First-principles data

| Compound | Symmetry | Method | ρ<sub>calc</sub> [g/cm³] | E<sub>hull</sub> (compound itself excluded from the hull) [meV atom⁻¹] | Crystal binding energy relative to isolated atoms [eV/atom] |
|---|---|---|---|---|---|
| Gd<sub>3</sub>O<sub>2</sub>Cl<sub>5</sub> | P2<sub>1</sub>/m | r2SCAN+rVV10 | 5.73 | 50 | 5.62 |